First-principles data

Crystal	Symmetry	System	Functional	Remark	Result
O in place of one Pd atom 3.9 Å below the Pd(100) surface	-	O relaxes off the site	r²SCAN+rVV10 on rescaled rev-vdW-DF2 geometries	the same calculation in rev-vdW-DF2 missed its lab check on pure metals	substitution energy of O for Pd (O referenced to gas-phase H₂O minus H₂, Pd to solid Pd) 3.31 eV
CH3I adsorbed on Si-terminated hexagonal MoSi2(10-11)	-	-	detailed balance with unit sticking on optB88-vdW//rev-vdW-DF2	the same calculation in rev-vdW-DF2 missed its lab check on binding energies	log10 of the desorption rate constant in s⁻¹ at 200 °C 9.6; log10 of the desorption rate constant in s⁻¹ at 300 °C 10.5; log10 of the desorption rate constant in s⁻¹ at 400 °C 11.0
m-ZrO₂	-	oxygen divacancy, charge +1, spin 1/2, on the O site with 4 Zr at a mean 2.21 Å and the O site with 3 Zr at a mean 2.09 Å, about C1 symmetry, nucleus: Zr with 5 O at 2.03 to 2.23 Å, 3.47 Å from the atom with the most spin	HSE06	hardly checked against measurements for such a metal; much of the isotropic part may be the PAW potential's error; the isotropic part is numerically unsure by about 3 MHz; the orbital term is left out, and may be large; the isotropic part lacks core polarization	⁹¹Zr Fermi contact term A_iso -20.5 MHz
amorphous InGaZnO4 of low density (4.75 g/cm³)	-	Zn atom (neighbours O at 1.89, 2.04, 2.04 and 2.14 Å; nearest metal Ga at 2.70 Å), defect-free, quenched sample 8	r²SCAN	not checked against measurements; a learned potential made the glass	initial-state chemical shift of the Zn 1s binding energy from its mean in the defect-free film 0.50 eV
Ru(0001) surface reaction step RuF₅(s) + Si(CH₃)₃(s) → RuF₄(s) + SiF(CH₃)₃(s), with (s) denoting an adsorbed surface species	-	-	harmonic transition-state theory on RPBE//rev-vdW-DF2	further bonds break past the saddle	log10 of the reverse reaction rate per site in s⁻¹ at unit coverages and 300 °C -5.4
bare TiN(100)	-	O atom (in C5H2F5O2; bonded to C, and to Ti of the surface; accepting an H bond from O) of reacted hexafluoroacetylacetone (enol) (split into C5H2F5O2 (on Ti) and F (on Ti)), coverage 0.86 per nm²	r²SCAN ΔSCF on r²SCAN+rVV10 geometries	not checked against measurements; other products may be lower	core-level O 1s binding-energy shift (relative to O bonded to C in gaseous Hhfac, after adding the adsorbate-free surface's work function) -4.15 eV; initial-state part of the O 1s shift (relative to O bonded to C in gaseous Hhfac, after adding the adsorbate-free surface's work function) -2.00 eV; final-state (screening) part of the O 1s shift (relative to O bonded to C in gaseous Hhfac, after adding the adsorbate-free surface's work function) -2.15 eV
uncovered TiN(100) compared with amorphous SiO₂ having an OH density of 4.1 nm⁻²	-	initial uptake of MoCl5 after the inhibitor benzotriazole (100 Pa; a layer with a one-molecule gap in each cell wherever it stays), under 10 Pa of precursor	transition-state theory on optB88-vdW//r²SCAN+rVV10 (no better than guessing on published processes)	r2SCAN+rVV10 missed its lab check on sticking probabilities; first steps on ideal surfaces, not a film's selectivity; one patch of a glass that a learned potential made; the limits are for a further step that takes 1 s or no time; the slab has a lower form; this approach missed its lab check on selectivity; uptake on SiO2 may be too low; uptake on TiN(100) is rough	lower limit of lg(r_TiN(100)/r_SiO₂) at 400 °C -8.5; upper bound of the log10 uptake-rate ratio of TiN(100) to SiO₂ at 400 °C -6.4
interstitial C at the coincidence interface of B20 CoSi(001) with bcc Ta(110)	-	areal solute density 1/1.15 nm⁻², commensurate 6:15 surface cells, θ = 1°, ε(Ta) = 2.7%, -3.2%	PBEsol	the same calculation in r2SCAN missed its lab check; an idealized interface, with no sites tried inside the Ta; the interface was relaxed in a higher electronic state; the conductor would break within itself first	Rice-Wang embrittlement energy per solute atom, signed negative for embrittlers and positive for cohesion enhancers, solute ending up on the CoSi fracture surface 2.43 eV
B27-TiB	-	(011) single crystal, transport along [01-1], fully diffuse surface scattering (p = 0)	r²SCAN + a Boltzmann size-effect model	not checked against measurements; its bulk resistivity comes from a calculation that missed its lab check	resistivity of a 5 nm wide square wire at 295 K 42.8 μΩ cm; resistivity of a 10 nm wide square wire at 295 K 30.2 μΩ cm; resistivity of a 20 nm wide square wire at 295 K 23.9 μΩ cm
isolated system of one neutral aluminum atom and one neutral tantalum atom	-	lowest-energy state found, separate α and β spatial orbitals	scalar-relativistic MP2	less sure, as one determinant describes the pair poorly; unlike r2SCAN's	excess of α over β electrons at an interatomic distance of 2 Å 6
HfB₁₂	Fm-3m	r²SCAN geometry	HSE06	-	⟨vF⟩ 13.3 ×10⁵ m/s
polar orthorhombic (Pca21) ZrO₂ with In on 12.5% of the cation sites and Nb on 12.5% of the cation sites	-	unstressed, one Zr₂₄In₄Nb₄O₆₄ SQS, +P to −P along the lowest unconstrained path located, 32 f.u. switched	LDA	not checked against measurements	transition-state energy for polarization switching, relative to the initial polar state 28.2 meV per formula unit
amorphous In-Ga-Zn oxide (In:Ga:Zn = 5:1:3)	-	O atom (bonded to 3 In and 1 Ga; 2.88 Å from the defect) at an O vacancy (charge +2; the missing O was bonded to 3 In and 1 Zn; nearest metals In at 2.3 Å, In at 2.7 Å, Zn at 2.7 Å, In at 2.8 Å and In at 3.4 Å)	HSE06 on r²SCAN geometries	such values missed their lab check; a learned potential made the glass; includes a lasting rearrangement of the glass	oxygen-17 quadrupolar coupling C_Q -4.64 MHz
borophosphosilicate glass (BPSG) with 3 B and 2 P atoms per 14 Si atoms (Si₂₈B₆P₄O₇₅ cell)	-	reaction B-O + NH3 → B-NH2 + H-O of one molecule with one B-O bond, local environment of one typical 1.35 Å bond: 3 O around the attacked B, 1 B and 1 Si around the departing O, with a 149° bond angle at the latter	r²SCAN on r²SCAN+rVV10 geometries	the same calculation in r2SCAN+rVV10 missed its lab check on reaction energies; the glass is a bond-switching model	reaction energy relative to the gas-phase molecule and the pristine glass (negative = exothermic) 0.39 eV
CO adsorbed on silicon (100)-(2×1) with one OH and one H on every dimer, the OH groups lined up on the same side of the row	-	molecular adsorption, coverage 0.85 nm⁻²	CCSD(T)-corrected RPA+rSE//r²SCAN+rVV10	not checked against measurements; at best metastable, as a reacted form is lower in r2SCAN+rVV10	E_ads (negative for stable adsorption) -0.19 eV
S at the Σ9 (111)/(-1-15)[1-10] asymmetric tilt grain boundary in fcc Cu	-	1.0 solute atoms per nm²	PBEsol	the same calculation in r2SCAN missed its lab check; a lower structure may exist	strongest-binding-site segregation energy, relative to the most stable site in bulk Cu (negative if bound) -0.59 eV
gaseous Rh(C2H4)2⁻	-	singlet, anion of: bis(ethylene)rhodium	ωB97X-D3(BJ)	-	stockholder (Hirshfeld) charge on Rh 0.01 e; Hirshfeld charge on each ethylene ligand -0.51 e
gaseous NFBr2	-	name: dibromofluoroamine	ωB97X-D3(BJ)	-	vibrational zero-point energy 0.190 eV
CH₃NH₂ on N-terminated ε-TaN(10-11)	-	-	detailed balance with unit sticking on r²SCAN+rVV10//rev-vdW-DF2	the same calculation in rev-vdW-DF2 missed its lab check on binding energies	log10 of the desorption rate constant in s⁻¹ at 200 °C -4.2; log10 of the desorption rate constant in s⁻¹ at 300 °C -0.7; log10 of the desorption rate constant in s⁻¹ at 400 °C 1.8
one Na atom on a suspended 1H-MoS₂ monolayer having a single upper-face S vacancy, with 2% biaxial tensile strain	-	-	HSE06+rVV10 on r²SCAN+rVV10 geometries	the same calculation in r2SCAN+rVV10 missed its lab check	−ΔE_ads at the most stable site, relative to the free atom 2.77 eV; energy of the transition state for crossing the sheet, with the free atom as zero 3.06 eV; relative energy of the deepest site (zero: adatom on pristine sheet) -0.94 eV; energy of the penetration transition state referenced to the adatom on the pristine sheet 4.90 eV
isolated system of one neutral rhodium atom and one neutral tungsten atom	-	energies in the center-of-mass system, collision at zero impact parameter, lowest state found	scalar-relativistic MP2	not checked against measurements; lacks spin-orbit coupling, which matters here; far from CCSD(T), as second order isn't enough	r_min(E = 1 eV) 1.630 Å; r_min(E = 3 eV) 1.596 Å; r_min(E = 10 eV) 1.505 Å
wurtzite-type GaN with magnesium substituted on 4.17% and silicon on 4.17% of the cation sites	-	zero pressure, single Ga₄₄Mg₂Si₂N₄₈ SQS realization, uniform (no nucleation or domain walls) switching through the layered hexagonal structure	HSE06 on r²SCAN+rVV10 geometries	-	computed Eg (at the transition state) 2.77 eV
amorphous SiO2 with 4.1 OH per nm², carrying the product of Ru(chd)(CO)3 → Ru(chd)(CO)2* + CO	-	reaction Ru(chd)(CO)2* + H2 → Ru(chd)(CO)(H2)* + CO (with the co-reactant's H-H bond parted), 1.45 nm² cell, gas at 10 Pa	transition-state theory on ωB97M-V//r²SCAN+rVV10	not checked against measurements; a higher saddle may lie on the way; one patch of a glass that a learned potential made; the precursor's own reaction is doubtful; the slab has a lower form	log10 of the surface reaction rate constant relative to the adsorbed state, k in s⁻¹, T = 250 °C -0.8
Si2N2O	Cmc21	Al on Si's site next to a vacancy of O, charge -1	r²SCAN	such values missed their lab check; the frozen core may make Si's shifts 10 to 20% too large	initial-state Si 2p core-level shift ΔEB with respect to the perfect crystal for the atom at 3.6 Å from the defect centre -0.80 eV
reaction Ir(Me-amd)(CO)* → Ir(CO)* + Me-amd* on Al/Ir-terminated IrAl(110)	-	Me-amd: N,N'-dimethylacetamidinate	harmonic transition-state theory on optB88-vdW//rev-vdW-DF2	the same calculation in rev-vdW-DF2 missed its lab check on barriers	log10 k_fwd (s⁻¹) at 200 °C 8.0; log10 k_fwd (s⁻¹) at 300 °C 8.9; log10 k_fwd (s⁻¹) at 400 °C 9.5; log10 of the reverse reaction rate per site in s⁻¹ at unit coverages and 300 °C 12.0
electron ionization of gaseous Fe(C₂H₄)(CO)₄ with neutral loss of Fe(C₂H₄)(CO)₃ to leave CO⁺ and 2 free electrons	-	-	PBE0-D3(BJ)//ωB97X-D3(BJ)	not checked against measurements; the double hybrid and the other functionals disagree; a ground state's spin is unsure	minimum energy thermochemically required for the reaction at 0 K 15.39 eV
OH-terminated amorphous Ta₂O₅ (4.7 OH nm⁻²)	-	H2O adsorbed on a full inhibitor layer of acetic acid (bound by AcOH + OH* → C2H3O2* + H2O; 3.9 per nm²), surface cell area 1.27 nm²	transition-state theory on optB88-vdW//r²SCAN+rVV10	r2SCAN+rVV10 missed its lab check on layers' densities and losses; includes a rearrangement of the surface; one patch of a glass that a learned potential made; the reference surface relaxed to a lower form; the slab has a lower form	activation energy for molecular desorption from the Arrhenius equation at 250 °C 1.02 eV; lg(k_des/s⁻¹), molecular desorption, T = 150 °C 5.2; lg(k_des/s⁻¹), molecular desorption, T = 250 °C 7.5; lg(k_des/s⁻¹), molecular desorption, T = 350 °C 9.1; lg(k_des/s⁻¹), molecular desorption, T = 450 °C 10.2
amorphous phase of In-Ga-Zn-O with 1:3:2 cation stoichiometry	-	O atom (bonded to 2 In, 1 Ga and 1 Zn; 3.86 Å from the defect) at an O vacancy (charge 0; the missing O was bonded to 1 In, 1 Ga and 1 Zn; nearest metals Zn at 1.7 Å, In at 2.0 Å, Ga at 2.6 Å, Zn at 3.2 Å and Ga at 3.6 Å)	LAK on r²SCAN geometries	such values missed their lab check; a learned potential made the glass	oxygen-17 quadrupolar coupling C_Q -3.73 MHz
electron-impact ion-pair formation from gas-phase W(N₂) giving N₂⁺ + W⁻	-	-	B2GP-PLYP-D3(BJ)//ωB97X-D3(BJ)	not checked against measurements; includes a large, rough spin-orbit shift; a ground state's spin is unsure	minimum energy thermochemically required for the reaction at 0 K 15.29 eV
perovskite BaZrO3	-	(110) film at 0% biaxial strain, space group C2/c, pseudocubic axes a ≤ b	PBEsol on r²SCAN+rVV10 geometries	not checked against measurements; its symmetry isn't settled	⟨Z*aa⟩ of Ba 2.74 e; mean Ba BEC along b 2.76 e; average c-axis Born charge of barium 2.74 e; ⟨Z*aa⟩ of Zr 6.11 e; mean Zr BEC along b 6.11 e; average c-axis Born charge of zirconium 6.10 e
amorphous Si₃N₄ film surface with NH₂ and NH site densities of 4.3 and 4.3 nm⁻², respectively	-	trihydrido(trimethylamine)aluminium adsorbed, surface cell area 1.16 nm²	r²SCAN+rVV10	one patch of a glass that a learned potential made; the slab has a lower form	adsorption-induced dipole moment per cell, positive if its positive end points away from the surface -0.05 e Å; vibrational zero-point term in the adsorption energy 0.07 eV; harmonic adsorption entropy at 250 °C and 1 bar -179 J/(mol K)
the gas-phase insertion ZrF4 + SiCl2 → Zr(SiCl2F)F3	-	-	PW6B95-D3(BJ)//ωB97X-D3(BJ)	the same calculation in ωB97M-V missed its lab check on transition metals' reaction enthalpies	ΔH_rxn at 298 K -59.9 kJ mol⁻¹